Calculated properties

beta-GaS (space group P6₃/mmc, no. 194), substitutional Cl impurity at the S site, in the growth that favours it most; r2SCAN+rVV10 with HSE06 band edges; defect formation energy ΔHD,q (q = +1, EF = EV) -0.06 eV; defect formation energy ΔHD,q (q = 0, EF = EV) 1.51 eV; defect formation energy ΔHD,q (q = -1, EF = EV) 3.21 eV
wolframite-type ScTaO₄, substitutional F impurity at the O site, site 4g at 0.24 0.12 0.59; r2SCAN with HSE06 band edges; (+/0) level relative to the valence band maximum 4.67 eV; (+/0) level's depth below the conduction band minimum 1.13 eV
BaGe2O5 (space group Cmce), K on Ba's site; HSE06 hybrid DFT (remark: further charges may be stable); (0/−) level relative to the valence band maximum 0.70 eV; (0/−) level's depth below the conduction band minimum 3.21 eV
monoclinic C₄H₅CdN₃O₆ (space group P2₁/c, no. 14); r2SCAN+rVV10; energy above hull (E_hull) 127 meV/atom; cohesive energy (E_coh) 4.76 eV/atom; D_calc 2.61 g cm⁻³
cubic Cu7 La1 O12(100) surface (space group Im3̄, no. 204), LaCu₃O₄-terminated, with 2 O beneath and, on the other side, terminated by 2 O, with 2 O and 4 Cu beneath; r2SCAN meta-GGA; average surface energy of the two slab faces 1.44 J m-2; mean tensile surface stress averaged over in-plane directions 1.3 N/m
orthorhombic Ag1 Se2 Y1(001) surface (space group P2₁2₁2₁, no. 19), Se-terminated, with YAg, Se and Se beneath, from the bulk band edges; r2SCAN meta-GGA; electron affinity χ 4.43 eV
rhombohedral LiTaO₃ (space group R3c, no. 161), F diffusing interstitially, q=-1; HSE06 hybrid DFT; migration barrier in all three dimensions 0.54 eV
In0.5Al1.5O3 (space group R-3c), random alloy; HSE06 hybrid DFT; calculated band-gap energy 5.29 eV
triclinic Bi6 O20 P4 Sr1 (space group P1̄, no. 2), Bi vacancy, site 2i at 0.33 0.13 0.51; r2SCAN with HSE06 band edges (remark: further charges may be stable); unpaired-spin count for q = +2 1; unpaired-spin count for q = +1 2; unpaired-spin count for q = -3 0.00
monoclinic Cu2 Hg1 S1 Si1 Te3 (space group Cm, no. 8), substitutional Mg impurity at the Cu site, in the growth that favours it most; r2SCAN+rVV10 with HSE06 band edges; formation energy ΔEf with the Fermi level at the center of the bandgap 1.10 eV
monoclinic As2 Ba1 O6(110) surface (space group C2/c, no. 15), O-terminated, with Ba beneath, from the bulk band edges; r2SCAN meta-GGA; IP 6.51 eV
monoclinic Cu1 Se2 Y1 (space group P2/m, no. 10), substitutional N impurity at the Se site, site 2n at 0.26 0.5 0.17; r2SCAN with HSE06 band edges; (0/−) level relative to the valence band maximum 0.03 eV; (0/−) level's depth below the conduction band minimum 1.58 eV
orthorhombic Ca3 O7 Zr2(311) surface (space group Cmcm, no. 63), terminated by a half-occupied layer of O, with 2 Ca, a half-occupied layer of O and O beneath; r2SCAN meta-GGA; occupied surface-state energy relative to the VBM 0.18 eV; direction-averaged surface stress (tensile positive) 0.6 N/m
triclinic O10 Sr1 V4(001) surface (space group P1̄, no. 2), O-terminated, with 2 O, 2 O, O and 4 V beneath, from the bulk band edges; HSE06 hybrid DFT; electron affinity χ 4.29 eV
orthorhombic Al1 Pt1 Tm1(101) surface (space group Pnma, no. 62), TmPt-terminated, with Tm beneath; r2SCAN meta-GGA; direction-averaged surface stress (tensile positive) 2.0 N/m
M-type LuTaO₄, O vacancy, site 8f at 0.25 0.47 0.22, in the growth that favours it most; r2SCAN with HSE06 band edges; defect formation energy ΔHD,q (q = +2, EF = EV) -5.63 eV; defect formation energy ΔHD,q (q = +1, EF = EV) -2.10 eV; defect formation energy ΔHD,q (q = 0, EF = EV) 1.73 eV; defect formation energy ΔHD,q (q = -1, EF = EV) 6.82 eV; defect formation energy ΔHD,q (q = -2, EF = EV) 12.41 eV